First-principles data

r2SCAN predicts that NbPdAuZn [P4mm] has a DOS(E$_F$) of 0.48 per eV per atom. r2SCAN gives PrAl3(BO3)4 [C2/c] a formation energy per atom of -3.06 eV/atom. r2SCAN predicts that La$_3$B$_2$N$_5$ [P2$_1$/c] has a ratio of bulk to shear moduli (K/G) of 1.84, a longitudinal wave speed c$_L$ of 6.05 km s⁻¹, a sound velocity v$_T$ (shear mode) of 3.39 km s⁻¹, a mean sound speed of 3.78 km s⁻¹, a Debye temperature of 470 K and a minimum lattice contribution to the thermal conductivity of 1.2 W/(m K). r2SCAN predicts that Ba$_5$Bi$_2$O$_9$(O$_2$) [C2] has a number of electrons in occupied 2p states per O atom of 5.1 and an occupied O 2p band centre relative to the VBM of -2.49 eV. r2SCAN predicts that Ba$_3$Pt$_8$In [R3m] has a mean atoms-in-molecules (AIM) basin volume for Ba of 21.2 Å3, a mean atoms-in-molecules (AIM) basin volume for Pt of 20.4 Å3 and a mean atoms-in-molecules (AIM) basin volume for In of 19.2 Å3. r²SCAN+U+rVV10 predicts that V$_3$SeI$_3$Br$_4$ [P1] has a μ_Se of -0.11 μB. r²SCAN+rVV10 predicts that TaHSeS [R3m] has a shortest Ta–H bond length of 1.95 Å, a shortest Ta–S bond length of 2.52 Å and a shortest H–Se bond length of 2.59 Å. r²SCAN+rVV10 gives Y$_6$Sb$_3$AsSe$_2$ [C2/m] a mean atoms-in-molecules (AIM) basin volume for Y of 16.4 Å3, a mean atoms-in-molecules (AIM) basin volume for Sb of 40.1 Å3, a mean atoms-in-molecules (AIM) basin volume for As of 34.9 Å3 and a mean atoms-in-molecules (AIM) basin volume for Se of 33.3 Å3.